Task: estimate the HSE06 at r2SCAN's lattice result for the Si-C pair (SiHf–CO) in orthorhombic hafnia (HfO₂) (space group Pca2₁, no. 29) (defect charge +4, O site with CN = 4, C1 point symmetry).
Answer: average distance between the defect C atom and 2 neighboring O atoms 1.271 angstrom and average distance between the defect Si atom and 2 neighboring O atoms 1.661 angstrom